Relaxed structures from a DFT study of S on Zn's site in ZnS (F-43m)

They can include metastable forms, forms that only their symmetry keeps from distorting, and reference structures, such as a clean host or a free molecule. Many lattices were held, and may come from another functional. Learned potentials proposed many of the starting structures, and made any amorphous part.

A supercell with the defect (109 S and 107 Zn atoms), relaxed in r2SCAN:
216
Lattice="0 16.1704 0 -16.1704 0 0 0 0 16.1704" pbc="T T T"
Zn -5.381 0.016 -0.001
Zn -10.809 5.362 0.007
Zn -0.016 5.382 -0.001
Zn -13.48 8.085 -0.001
Zn -8.08 8.081 0.015
Zn -16.154 10.788 0.005
Zn -10.753 10.753 0.002
Zn -5.362 10.809 0.007
Zn -8.085 13.48 -0.001
Zn -10.789 16.154 0.005
S -15.747 15.753 0.551
S -9.437 1.34 1.343
S -4.051 1.389 1.334
S -12.17 3.993 1.345
S -6.752 4.054 1.343
S -1.389 4.052 1.335
S -14.831 6.734 1.343
S -9.448 6.726 1.341
S -4.055 6.752 1.343
S -12.123 9.425 1.347
S -6.725 9.449 1.34
S -1.34 9.436 1.343
S -9.425 12.124 1.347
S -3.991 12.172 1.344
S -6.734 14.832 1.342
S -14.806 12.129 1.351
S -12.131 14.806 1.351
S -14.802 1.354 1.546
S -1.343 14.805 1.535
Zn -8.085 0 2.695
Zn -10.778 2.681 2.694
Zn -5.405 2.721 2.691
Zn -13.493 5.38 2.683
Zn -8.096 5.396 2.693
Zn -2.721 5.406 2.691
Zn -10.782 8.075 2.693
Zn -5.396 8.097 2.693
Zn 0 8.085 2.695
Zn -13.461 10.772 2.697
Zn -8.075 10.783 2.693
Zn -2.68 10.778 2.693
Zn -10.773 13.462 2.696
Zn -5.379 13.494 2.682
Zn -2.772 0.106 2.756
Zn -0.106 2.779 2.761
Zn -16.109 13.391 2.801
Zn -13.391 16.111 2.801
S -6.738 1.353 4.038
S -9.437 4.042 4.035
S -12.131 6.721 4.029
S -6.744 6.745 4.035
S -1.353 6.739 4.038
S -14.817 9.428 4.043
S -9.427 9.428 4.032
S -4.041 9.439 4.034
S -6.72 12.132 4.028
S -9.428 14.818 4.042
S -12.09 1.352 4.093
S -1.366 1.367 4.103
S -14.828 4.045 4.059
S -4.055 4.055 4.052
S -12.12 12.12 4.052
S -1.351 12.092 4.091
S -14.801 14.802 4.108
S -4.041 14.83 4.055
Zn -5.402 0.013 5.4
Zn -13.479 2.689 5.414
Zn -8.085 2.701 5.384
Zn -2.727 2.727 5.439
Zn -10.78 5.388 5.385
Zn -5.407 5.406 5.395
Zn -0.014 5.404 5.402
Zn -13.465 8.075 5.379
Zn -8.086 8.086 5.39
Zn -2.701 8.086 5.384
Zn -16.159 10.749 5.422
Zn -10.766 10.766 5.39
Zn -5.388 10.78 5.385
Zn -13.446 13.446 5.443
Zn -8.075 13.465 5.378
Zn -2.688 13.48 5.413
Zn -16.164 16.165 5.425
Zn -10.748 16.159 5.422
S -9.416 1.354 6.747
S -12.125 4.047 6.737
S -6.748 4.051 6.736
S -14.816 6.736 6.731
S -9.434 6.736 6.732
S -4.051 6.748 6.735
S -12.118 9.419 6.731
S -6.736 9.434 6.732
S -1.354 9.416 6.746
S -9.418 12.119 6.731
S -4.046 12.126 6.736
S -6.735 14.816 6.729
S -14.822 1.35 6.761
S -4.062 1.354 6.758
S -1.354 4.062 6.758
S -14.816 12.105 6.763
S -12.105 14.816 6.763
S -1.35 14.822 6.761
Zn -8.066 -0.001 8.078
Zn -2.707 0.009 8.105
Zn -10.776 2.7 8.084
Zn -5.413 2.71 8.1
Zn -0.009 2.706 8.105
Zn -13.47 5.393 8.084
Zn -8.092 5.395 8.09
Zn -2.711 5.412 8.1
Zn -10.775 8.077 8.089
Zn -5.396 8.092 8.089
Zn 0.001 8.066 8.078
Zn -13.458 10.753 8.098
Zn -8.078 10.774 8.089
Zn -2.701 10.776 8.083
Zn -16.165 13.462 8.104
Zn -10.753 13.458 8.097
Zn -5.394 13.47 8.083
Zn -13.462 16.165 8.104
S -12.118 1.355 9.432
S -6.756 1.357 9.436
S -1.356 1.356 9.439
S -9.438 4.048 9.435
S -14.821 4.057 9.43
S -4.061 4.061 9.431
S -12.122 6.732 9.435
S -6.745 6.745 9.432
S -1.356 6.755 9.436
S -14.814 9.401 9.426
S -9.425 9.426 9.432
S -4.048 9.438 9.435
S -12.105 12.105 9.43
S -6.732 12.123 9.434
S -1.355 12.118 9.432
S -14.818 14.818 9.437
S -9.401 14.814 9.426
S -4.058 14.821 9.429
Zn -10.749 0.001 10.752
Zn -5.411 0.003 10.77
Zn -0.001 0.001 10.782
Zn -13.483 2.7 10.774
Zn -8.101 2.704 10.793
Zn -2.715 2.715 10.78
Zn -10.786 5.384 10.793
Zn -5.405 5.405 10.791
Zn -0.003 5.41 10.77
Zn -13.468 8.066 10.794
Zn -8.085 8.084 10.791
Zn -2.704 8.1 10.792
Zn -0.001 10.748 10.751
Zn -10.763 10.763 10.794
Zn -5.385 10.785 10.791
Zn -13.457 13.457 10.761
Zn -8.066 13.468 10.794
Zn -2.702 13.481 10.773
S -9.44 1.349 12.137
S -14.831 1.364 12.111
S -4.074 1.358 12.094
S -12.136 4.038 12.136
S -6.755 4.055 12.129
S -1.358 4.074 12.094
S -14.824 6.733 12.139
S -9.436 6.735 12.132
S -4.055 6.755 12.129
S -12.116 9.414 12.131
S -6.735 9.436 12.131
S -1.349 9.44 12.136
S -14.809 12.085 12.079
S -9.414 12.116 12.131
S -4.039 12.135 12.135
S -12.086 14.809 12.08
S -6.734 14.824 12.138
S -1.366 14.831 12.109
Zn -13.451 0.002 13.389
Zn -0.005 13.449 13.386
Zn -8.086 0.003 13.48
Zn -2.669 0.084 13.463
Zn -10.804 2.683 13.489
Zn -5.389 2.708 13.458
Zn -0.084 2.668 13.465
Zn -13.496 5.367 13.49
Zn -8.102 5.389 13.489
Zn -2.708 5.389 13.458
Zn -10.78 8.066 13.493
Zn -5.391 8.1 13.489
Zn -0.003 8.085 13.48
Zn -13.463 10.772 13.463
Zn -8.066 10.78 13.492
Zn -2.685 10.802 13.487
Zn -10.773 13.462 13.463
Zn -5.367 13.496 13.489
S -14.683 14.676 14.639
S -12.155 1.321 14.826
S -6.735 1.354 14.818
S -1.382 1.381 14.782
S -14.86 4.02 14.817
S -9.449 4.033 14.829
S -4.077 4.077 14.81
S -12.14 6.723 14.83
S -6.749 6.749 14.821
S -1.354 6.735 14.818
S -14.82 9.438 14.821
S -9.416 9.416 14.823
S -4.034 9.448 14.829
S -12.083 12.083 14.812
S -6.722 12.141 14.83
S -1.321 12.152 14.823
S -9.438 14.821 14.821
S -4.02 14.861 14.816
Zn -13.526 2.668 16.132
Zn -2.687 2.687 16.073
Zn -13.442 13.44 16.133
Zn -2.668 13.524 16.126
Zn -8.086 2.691 16.166
Zn -5.408 5.408 16.165
Zn -2.691 8.085 16.166
